Calculated properties

Crystal; Symmetry; System; Theory; Result; experimental value
KB2F7; Pca2_1, no. 29; temperature: 300; PET-MAD, anharmonic (SCPH), at 300 K, on a structure that the potential relaxed and DFT didn't; volume at 300 K from SCPH with a machine-learned potential 14.26 Å³/atom; -
Ra2LaPaO6; Fm-3m, no. 225; -; DFT-r2SCAN; net magnetic moment μ 0.00 Bohr magnetons per atom; -
CsBiS2; R-3m, no. 166; -; DFT-PBE; calculated min. direct gap 1.65 eV; CsBiS2 (β, CsSbS2 type, P21/c): band gap = 1.43 eV
K2ZnSiO4; Pc, no. 7; -; DFT-PBE; net magnetic moment μ 0.00 Bohr magnetons per atom; -
LaMnSb2; P4/nmm, no. 129; -; DFT-r2SCAN; "shear modulus μ 38 GPa; E 95 GPa"; -
Cr2WMoO8; C2; -; DFT-r2SCAN; average volume per atom 14.1 Å³/atom; -
K3P; P6_3/mmc, no. 194; -; r2SCAN+rVV10; B0 17 GPa; -
ZnNiCo3O8; R-3m, no. 166; -; r2SCAN+U; average volume per atom 10.3 Å³/atom; -